crystal, space group, case, theory, result
Cd7MgTe8, Fmm2, -, HSE06, lattice parameter along the a axis 9.264 angstrom; length of lattice vector b 18.53 angstrom; c-axis length 13.10 angstrom
hexagonal NTa2, P-31m, "Ba(Ta) center, 1 of 18 replaced", r2SCAN, lattice parameter along the a axis 5.360 angstrom; c-axis length 5.004 angstrom; ⟨d⟩ from the doped site to its 3 NNs 2.461 angstrom; volume change per atom 4.142 %